First-principles data

## Ta₅Al (Cmmm, orthorhombic)
PBEsol results
lowest zone-centre optic mode frequency (negative when imaginary): 66.85 cm-1